First-principles data

amorphous gallium zinc oxide with an atomic Ga:Zn ratio of 5:1, Ga atom (bonded to 5 O; to 4 O without the defect; 2.43 Å from the defect) at interstitial H (charge -1; as a hydroxyl; nearest metals Ga at 2.4 Å, Ga at 2.5 Å, Ga at 2.9 Å, Ga at 3.0 Å and Ga at 3.2 Å) by HSE06 on r2SCAN geometries (remark: such values missed their lab check; a learned potential made the glass; metals trap two of the electrons; includes a lasting rearrangement of the glass) → ⁷¹Ga QCC (C_Q) -10.7 MHz
α-cristobalite SiO2(101) surface with 4.9 single silanol groups per nm², band of the antisymmetric C-H stretch of CH3 bonded to N (2 modes per cell) at the reacting site after the step O-HfCl3* + Me2NNH2 → O-HfCl2(NHNMe2)* + HCl (earlier: HfCl4 binds at O-H and loses Cl as HCl), simulation cell of 1.6 nm² by r2SCAN+rVV10 (remark: not checked against measurements; the product may have lower forms) → IR intensity per cell from the dynamic dipole normal to the surface 2.6 km/mol
gallium(III) phosphide, Ru-for-Ga substitution, charge +1, atom: Ga with 4 P at 2.35 to 2.41 Å, 3.8 Å from the defect by r2SCAN ΔSCF (remark: such values missed their lab check, which had only other elements; one k-point can split like atoms by about 0.3 eV) → Ga 2p core-level shift relative to the perfect crystal 0.21 eV, initial-state contribution to the Ga 2p core-level shift relative to the perfect crystal 0.27 eV, ΔEB(Ga 2p) due to final-state effects (vs. the pristine host) -0.06 eV
V_O defect in the vicinity of the interface between a-Al2O3 and the (11-20) surface of ZnO, 2.1 Å into the amorphous Al2O3 from interface 1, total charge +2, reaction: H in the O vacancy + H on a nearby anion → the vacancy + H2 by HSE06 (remark: one path at one site in one model; only one step of a longer route, starting from an intermediate; not checked against measurements) → energy of the transition state relative to the final state 0.40 eV
reaction Ru(CH2CHCHCH2)(PhEt)* → Ru(CH2CHCHCH)(PhEt)* + H* on Ru(10-15) precovered with 1.2 PhEt per nm², 1.69 nm² cell, PhEt: ethylbenzene by rev-vdW-DF2 (remark: this method missed its lab check on clean surfaces' barriers; an adsorbate's ring lies on the surface, and has nearly left its metal) → activation barrier relative to the adsorbed reactant 0.42 eV
free-standing (101) slab of tetragonal (P42/nmc) HfO2 with 6 cation layers, hkl for a 3.6 × 3.6 × 5.2 Å cell, adsorbate-free, 2 Hf → Lu substitution + 1 O vacancy per 45 Å² cell, Lu in cation layer 1 from the surface by PBEsol on r2SCAN+rVV10 geometries (remark: the same calculation in r2SCAN+rVV10 missed its lab check; the doped film is only metastable; includes the doped film's leaving its phase with the dopants in the middle) → E_seg of Lu from mid-film, negative = favorable 0.005 eV per Lu
HfO2(001) (monoclinic), hydroxylated, 7.6 bridging OH·nm⁻², ordered monolayer of the aminosilane C16H37NSi (O-H* + R-SiMe2(NMe2) → O-SiMe2R* + HNMe2, R = dodecyl), 2.53 × 10¹⁴ molecules/cm², 2 per cell by BEEF-vdW on rev-vdW-DF2 geometries (remark: not checked against measurements) → SAM formation energy per molecule vs the unfunctionalized surface and gas-phase precursor (negative if exothermic) -1.30 eV
Ge (Fd-3m) substitutionally doped with 1.4×10²¹ cm⁻³ Ti (3.12 at.%), neutral dopants in a periodic supercell, undoped r2SCAN lattice parameters, without SOC, CBM taken at L by TASK on r2SCAN geometries (remark: not checked against measurements) → ΔE on doping of the lowest split VBM level -0.298 eV, weight of the lowest split VBM level in the spectral function 79 %, ΔE on doping of the 2nd-lowest split VBM level 2.111 eV, share of the valence-band-edge spectral weight in the second-lowest split level 12 %
transition state for formation of Hf(SiHCl2)I3 and HI from HfI4 and SiH2Cl2 by homogeneous vapor-phase silylation, on the singlet potential energy surface by ωB97X-D3(BJ) → forming H–I bond length 1.67 angstrom, Mayer bond order of the forming H-I bond 0.77
the reaction 2 Co(iPr-amd)2(g) + SiHCl3(g) + H2(g) → Co2Si(s) + 3 HiPr-amd(g) + CH3CH(CH3)NCCH2(g) + CH3CN(g) + 1/2 C2H4(g) + 3 HCl(g), HiPr-amd: N,N'-diisopropylacetamidine, iPr-amd: N,N'-diisopropylacetamidinate by r2SCAN+rVV10//rev-vdW-DF2 (remark: this method missed its lab check, putting depositions too far uphill) → electronic energy of reaction 3.00 eV, ΔG_rxn (200 °C, each gas at 1 bar) -1.05 eV, ΔG_rxn (300 °C, each gas at 1 bar) -1.83 eV, ΔG_rxn (400 °C, each gas at 1 bar) -2.62 eV
amorphous In-Ga-Zn oxide (In:Ga:Zn = 2:3:1), Ga atom (bonded to 5 O at 1.84 to 2.06 Å), defect-free, quenched sample 6 by LAK on r2SCAN geometries (remark: such values missed their lab check; a learned potential made the glass) → ⁷¹Ga QCC (C_Q) -17.8 MHz
vanadium disilicide (No. 180), interstitial C (C(i)) diffusion, at the highest-energy saddle point for 3D diffusion, C coordinated by 2 Si and 2 V by r2SCAN → shortest C-Si interatomic distance 1.81 angstrom, shortest C-V interatomic distance 1.82 angstrom, shortest distance from C to any Si site of the undistorted host lattice 1.49 angstrom, C hop length 1.43 angstrom
amorphous indium gallium oxide with an atomic In:Ga ratio of 1:1, Ga atom (bonded to 4 O at 1.84 to 1.89 Å), pristine, quenched model 8 by r2SCAN with semicore states (remark: such values missed their lab check; a learned potential made the glass) → ⁷¹Ga QCC (C_Q) 20.4 MHz
aluminium nitride, Cr-for-Al substitution, defect conc. 1E20/cm3, q = -1, 4 unpaired e⁻, directional avg., excl. free-carrier scattering by HSE06 (partly with r2SCAN force constants) + T-matrix and Boltzmann transport (remark: the same calculation in r2SCAN missed its lab check on dopants that give free carriers; the defect's scattering is probably a little low; leaves out scattering by the defect's spin or reorientation) → lattice thermal conductivity κL at 200 K 201 W m-1 K-1, lattice thermal conductivity κL at 400 K 111 W m-1 K-1, lattice thermal conductivity κL at 600 K 79.2 W m-1 K-1
NF3 adsorbed on fluorinated bixbyite In2O3(111) with 3.4 bridging F per nm², undissociated, 0.56 molecules/nm² by r2SCAN+rVV10 (remark: at best metastable, as a reacted form is lower in r2SCAN+rVV10) → shortest bond length between an N atom of the adsorbate and an In atom of the surface 2.73 angstrom, maximum adsorption-induced F–N bond length change -0.028 angstrom
chlorine substituting for oxygen in amorphous indium zinc oxide with In:Zn = 5:1, oxygen position formerly bound to one zinc (1.90 Å) and two indium atoms (2.09, 2.22 Å) by r2SCAN (remark: a learned potential made the glass; not checked against measurements; one site in one model) → Fermi level, counted upwards from the conduction band minimum, at which the ion takes two electrons and parts into a neutral O vacancy and a distant ion (charge +1) 2.05 eV